[DFT-r2SCAN] amorphous InGaZnO4 with a low mass density of 4.75 g cm⁻³, H atom (neighbours Ga at 1.61 Å (which has 3 O), Ga at 1.91 Å (4 O); nearest O at 2.31 and 2.47 Å) at an O vacancy with one H 4.1 Å away (charge 0; as H on metal; the missing O was bonded to 1 In and 2 Ga; the metals nearest to the vacant site are In at 1.7 Å, Ga at 2.3 Å, Zn at 2.3 Å, Zn at 3.8 Å and Ga at 3.8 Å) (remark: a learned potential made the glass; this form is never the stable one in HSE06): net s spin on the atom (in its PAW sphere) = 0.004 electrons
[BEEF-vdW on rev-vdW-DF2 geometries] clean RuAl(110) surface, ordered monolayer of the phosphonic acid C6H2F5O3P (R-PO(OH)2 → RPO3H* + ½ H2, R = pentafluorophenyl) (remark: not checked against measurements; r2SCAN+rVV10's magnetism here may be an artefact; a small difference, which magnifies errors): reaction energy per added molecule (on going from 2.66 to 3.19 per nm², negative if favourable) = -2.7 eV, reaction energy per added molecule (on going from 3.19 to 3.99 per nm², negative if favourable) = -2.1 eV
[HSE06 on r²SCAN geometries] a-GaZnO (Ga:Zn = 1:1), O atom (bonded to 2 Ga and 1 Zn; 1.60 Å from the defect) at an O vacancy (charge 0; the missing O was bonded to 3 Ga; nearest metals Ga at 1.5 Å, Ga at 1.9 Å, Ga at 2.1 Å, Zn at 3.2 Å and Zn at 3.6 Å) (remark: such values missed their lab check; a learned potential made the glass; includes a lasting rearrangement of the glass): quadrupole coupling C_Q of ¹⁷O = 5.72 MHz
[r²SCAN+rVV10] zinc blende AlN with Li on 16.7% of the cation sites and P on 16.7% of the cation sites, stress-free, one quasi-random Al32Li8P8N48 cell: effective coordination number of Al = 3.7, mean bond length of Al = 1.866 Å, effective coordination number of P = 3.7, mean bond length of P = 1.667 Å, effective coordination number of Li = 3.6, mean bond length of Li = 1.971 Å
[G0W0@ωB97X-D3(BJ)//ωB97X-D3(BJ)] gaseous Cu(acac)(NCMe), name: (acetonitrile)(acetylacetonato)copper (remark: not checked against measurements): binding energy of occupied level 13 (counted from the highest, with levels of like energy grouped) = 13.7 eV, binding energy of occupied level 14 (counted from the highest, with levels of like energy grouped) = 14.3 eV, binding energy of occupied level 15 (counted from the highest, with levels of like energy grouped) = 15.2 eV, binding energy of occupied level 16 (counted from the highest, with levels of like energy grouped) = 15.4 eV, binding energy of occupied level 17 (counted from the highest, with levels of like energy grouped) = 16.0 eV, binding energy of occupied level 18 (counted from the highest, with levels of like energy grouped) = 16.6 eV
[DD-PBE0] H interstitial in amorphous In-Al-Zn-O (In:Al:Zn = 3:1:2), 154-atom supercell, sample 1 (remark: a learned potential made the glass; the activation energy is too high, to judge by measurements on In-Ga-Zn oxides): long-range migration barrier from the deepest site (charge +1) = 1.35 eV
[r²SCAN ΔSCF on r²SCAN+rVV10 geometries] hydroxylated α-Al2O3(0001), with 15.3 bridging OH per nm², O atom (in C4H10AlO4; bonded to C and O; accepting an H bond from O) of the adsorbed product of the step O-AlMe(OiPr)* + O3 → O-Al(OiPr)(OOOMe)* (earlier: AlMe2(OiPr) monomer binds at O-H and loses Me as CH4), coverage 0.73 per nm² (remark: not checked against measurements; the product may have lower forms; less sure, as electrons probably drifted into a level that the hole pulls down): core-level O 1s binding-energy shift (relative to O bonded to O in gaseous O3) = -4.12 eV, final-state (screening) part of the O 1s shift (relative to O bonded to O in gaseous O3) = -2.00 eV
[PBEsol on HSE06 geometries] rutile stannic oxide, In-on-Sn substitution (In_{Sn}), charge +1, spin 1, about C2v symmetry, nucleus: Sn with 6 O at 2.05 to 2.08 Å, 4.79 Å from the atom with the most spin, mean of 4 alike (remark: not a gapped ground state in this method; the isotropic part lacks core polarization): isotropic ¹¹⁹Sn hyperfine coupling a = 16.8 MHz, axial ¹¹⁹Sn hyperfine coupling b (A∥ = a + 2b) = -0.14 MHz
[DFT-r2SCAN] amorphous In-Ga oxide (In:Ga = 1:2), O atom (bonded to 1 In and 2 Ga at 1.86 to 2.09 Å) (the lower in coupling of 2 such), defect-free, quenched sample 8 (remark: such values missed their lab check; a learned potential made the glass): quadrupole coupling C_Q of ¹⁷O = 2.19 MHz, field-gradient asymmetry η = 0.78
[ωB97M-V/SMD//B3LYP-D4] intermediate in the aqueous cleavage of the Si-H bond of Si(OSiH3)(SiH3)2-H (a cluster model of silicon's native oxide) by NH2O⁻, 3 further explicit waters, etchant at 1 mol/L, associative path; at this point: adduct: Si-H Wiberg bond order (bond to the leaving group) = 0.87, intrinsic atomic orbital charge on the central Si = 0.71 e, intrinsic atomic orbital charge on the leaving H = -0.19 e
[ωB97M-V/SMD//B3LYP-D4] the transition state in the aqueous cleavage of the Ge-Ge bond of GeH2(GeH3)-GeH3 (a cluster model of germanium) by HF, 4 further explicit waters, etchant at 1 mol/L, direct path with no adduct; at this point: Ge-F forms, Ge-Ge breaks and 4 H transfers (remark: a structure keeps a stray imaginary mode): Ge-Ge Wiberg bond order (bond to the leaving group) = 0.08, intrinsic atomic orbital charge on the central Ge = 0.69 e, intrinsic atomic orbital charge on the leaving Ge = -0.16 e, Ge-F Wiberg bond order (forming bond) = 0.53
[DFT-HSE06] beta-Ga2O3 [C2/m], C on O's site next to interstitial H, on the O site with 3 Ga neighbours at a mean 1.91 Å, net spin 1 μB at charge +2 and 0 μB at charge +1, in a metastable form at charge +1 (remark: it has rearranged away from the named sites; one charge is never the lowest (negative U); such energies were too low in their lab check): vertical emission energy if radiative (electron capture at charge +2) = 0.32 eV, vertical photoionization energy (electron release from charge +1) = 3.75 eV
[DD-r²SCAN] wurtzite AlN [P63mc], Be on Al's site next to Ge on Al's site, in its lowest form at each charge (remark: not checked against measurements): lowest principal value of the elastic dipole (positive if it expands the crystal) (charge +1, Fermi level at the valence band top) = -7.2 eV, middle principal value of the elastic dipole (positive if it expands the crystal) (charge +1, Fermi level at the valence band top) = -6.7 eV, highest principal value of the elastic dipole (positive if it expands the crystal) (charge +1, Fermi level at the valence band top) = 6.6 eV
[r²SCAN on HSE06 geometries] rutile titania [P42/mnm, No. 136], Pt-on-Ti substitution (Pt_{Ti}), charge -1, spin 1/2, about D2h symmetry, nucleus: Ti with 6 O at 1.91 to 2.01 Å, 2.95 Å from the atom with the most spin, mean of 2 alike (remark: hardly checked against measurements for such a metal; much of the isotropic part may be the PAW potential's error; the orbital term is left out, and may be large; in a test radical the isotropic part was over 25% off the all-electron value): isotropic ⁴⁷Ti hyperfine coupling a = 0.44 MHz
[harmonic transition-state theory on optB88-vdW//rev-vdW-DF2] the reaction Ru(C2H5)Cp(CO)2* → Ru(CH3CH)Cp(CO)2* + H* on Ru(10-15) precovered with 8.9 O per nm², 1.69 nm² cell (remark: the same calculation in rev-vdW-DF2 missed its lab check on clean surfaces' barriers; the layer rearranges into a higher form than its reference, and a lower one may exist; the layer has a lower arrangement that the search missed; the search may have missed a lower arrangement of the layer; may be too fast, as any rise to the separated fragments isn't counted): log10 of the forward rate constant in s⁻¹ (200 °C) = 4.2, log10 of the forward rate constant in s⁻¹ (300 °C) = 5.7, log10 of the forward rate constant in s⁻¹ (400 °C) = 6.7
[DFT-HSE06] 4H-SiC with SiO2 films on its polar faces, C atom (bonded to 3 Si at 1.85 to 1.87 Å; 2.3 Å from the defect's centre; 3.9 Å into the 4H-SiC from the interface at the Si face (0001) of 4H-SiC) at a Si vacancy with added 3 H (charge 0; spin moment 1 μB; 3.1 Å into the 4H-SiC from the interface at the Si face (0001) of 4H-SiC) in a stack (remark: one small model of the interface): intrinsic-atomic-orbital (IAO) charge of C (ground state) = -0.85 e
[DFT-PBEsol] bare Si(001) slab with the (2×1) reconstruction, band of the P-H stretch of PH2 bonded to Si (2 modes per cell) at the reacting site after the step PH3(g) → PH2* + H* (at the two atoms of one dimer (bare Si and bare Si)), supercell cross-section 2.4 nm² (remark: not checked against measurements; the product may have lower forms): infrared intensity (per cell, field normal to the surface) = 2.8 km/mol
[DFT-r2SCAN] a-GaZnO (Ga:Zn = 5:1), O atom (bonded to 3 Ga; 2.46 Å from the defect) at an O vacancy (charge 0; the missing O was bonded to 3 Ga; nearest metals Ga at 1.5 Å, Ga at 1.7 Å, Ga at 2.9 Å, Ga at 3.0 Å and Zn at 3.5 Å) (remark: not checked against measurements; a learned potential made the glass; with the core hole its sign may differ): initial-state O 1s binding-energy shift (relative to its element's mean in the defect-free film) = 0.47 eV, initial-state O 1s binding-energy shift (relative to the same atom without the defect) = -0.12 eV
[LC-ωPBE-D3(BJ)/SMD//B3LYP-D4] attack of aqueous F⁻, accompanied by NH4⁺, that breaks the Si–Si bond of the Si cluster model SiF3-SiH3, microsolvated by 3 additional H2O, c(preassociated etchant) = 1 mol/L, associative path (remark: this method missed its lab check): Gibbs energy barrier at 25 °C (largest rise from the reactants or any minimum reached first) = 99.0 kJ/mol, log10 of the Eyring rate per bond in s⁻¹ (25 °C, 1 mol/L of preassociated etchant) = -4.5
[r²SCAN-D4//ωB97X-D3(BJ)] reactant complex of the gas-phase protolysis TaH2Cp2Cl + HCl → TaHCp2Cl2 + H2, multiplicity = 1 (remark: not checked against measurements): enthalpy at 298 K relative to the separated reactants = -33.3 kJ/mol
[DFT-HSE06] monoclinic hafnia, Ba-on-Hf substitution paired with a H interstitial (Ba_{Hf}–H_{i}), charge 0, spin 1/2, about C1 symmetry, nucleus: Hf with 7 O at 1.98 to 2.35 Å, 2.28 Å from the atom with the most spin (remark: this charge is never the stable one; the isotropic part lacks core polarization): principal ¹⁷⁷Hf hyperfine value (smallest in size) = -19.3 MHz, principal ¹⁷⁷Hf hyperfine value (middle in size) = -20.3 MHz, principal ¹⁷⁷Hf hyperfine value (largest in size) = -21.6 MHz
[DD-PBE0 on HSE06 geometries] hexagonal gallium(III) nitride, Cd-on-Ga substitution paired with a Ge-on-Ga substitution (Cd_{Ga}–Ge_{Ga}), charge +1, spin 1/2, about C1 symmetry, nucleus: Ge with 4 N at 1.83 to 1.89 Å, part of the defect, 3.92 Å from the atom with the most spin (remark: the isotropic part lacks core polarization): isotropic ⁷³Ge hyperfine coupling a = 0.84 MHz, axial ⁷³Ge hyperfine coupling b (A∥ = a + 2b) = -0.03 MHz
[DD-RSH-CAM] Al8As7Sb [F-43m, No. 216], Nb-on-Al substitution (Nb_{Al}), site 16e of an ordered alloy, 4 As neighbours, ⟨d⟩ = 2.48 Å (remark: less sure for a partly filled d or f shell): transition level above valence band (+1/0) = 0.35 eV, transition level below conduction band (+1/0) = 1.43 eV
[harmonic transition-state theory on optB88-vdW//rev-vdW-DF2] dissociation of adsorbed SiH3Cl into SiH3* and Cl* on Si-terminated NiSi2(111) bearing 1.7 PF3 per nm², cell cross-section 1.15 nm^2 (remark: the same calculation in rev-vdW-DF2 missed its lab check on clean surfaces' barriers; any barrier to entering the layer is left out; only an estimate, as no saddle converged): log10 of the reaction probability per collision from the gas (300 °C, if the layer doesn't block it) = -4.5
[rev-vdW-DF2] CCCHO* → CHCC* + O* on Ir(100) (remark: not checked against measurements): reaction energy (each species adsorbed separately) = 0.39 eV
[LDA on r²SCAN+rVV10 geometries] polar o-phase (Pca21) Hf0.5Zr0.5O2 (111) layer between two grounded Rh (111) contacts, 6 cation planes thick, ordered alloy, fcc Rh strained to fit the film, abrupt single-domain model, polarization counted from cubic fluorite, with 1/2 N added for each outermost cation at its top interface, polarized away from the top interface (remark: not checked against measurements): shift of the top interface's electron barrier from the stoichiometric interface's = 0.55 eV
[harmonic transition-state theory on RPBE//rev-vdW-DF2] the reaction Mo((CH3)3CN)2Cl2* → Mo((CH3)3CN)2Cl* + Cl* on Mo(110) precovered with 14.3 Al per nm², 1.75 nm² cell (remark: may be too fast, as any rise to the separated fragments isn't counted): log10 of the reaction probability per collision from the gas (300 °C) = -6.9
[DD-PBE0 on HSE06 geometries] cubic BN, Zn on B's site, charge 0, spin 1/2, about C3v symmetry, nucleus: N with 3 B at 1.53 Å and 1 Zn at 1.86 Å, with the most spin: isotropic ¹⁴N hyperfine coupling a = 16.5 MHz, axial ¹⁴N hyperfine coupling b (A∥ = a + 2b) = 22.5 MHz, quadrupole coupling eQVzz/h of ¹⁴N = 1.98 MHz, net spin on the atom (in its Voronoi cell) = 0.387 electrons
[HSE06 at r²SCAN's lattice] cubic boron arsenide [F-43m, No. 216], H interstitial (H_{i}), trigonal C_3v center, charge q = 0: bond length H-B (at the defect, 64-site cell, one k-point) = 1.204 Å
[DFT-HSE06] α-quartz silicon dioxide [P3221, No. 154], Zr-on-Si substitution paired with a Cu interstitial (Zr_{Si}–Cu_{i}), charge 0, spin 1/2, about C1 symmetry, nucleus: Si with 4 O at 1.59 to 1.62 Å, 4.74 Å from the atom with the most spin (remark: this charge is never the stable one): net spin on the atom (in its Voronoi cell) = 0.002 electrons, net s spin on the atom (in its PAW sphere) = 0.001 electrons, net p spin on the atom (in its PAW sphere) = 0.001 electrons
[ωB97X-D3(BJ)] the transition state of the gas-phase protolysis SiF4 + CH3CH2OH → SiF3OCH2CH3 + HF, singlet path: magnitude of the imaginary frequency = 792 cm-1, total Hirshfeld charge on the first reactant's atoms = -0.23 e
[HSE06 on r²SCAN+rVV10 geometries] polar orthorhombic (Pca21) HfO2 with Lu on 6.25% of the cation sites and compensating vacancies on 1.56% of the O sites, clamped to the polar phase's (001) plane at 0% biaxial strain, in its own lowest orientation, one quasi-random Hf30Lu2O63 cell (remark: not checked against measurements): calculated band gap (counting any defect levels) = 4.96 eV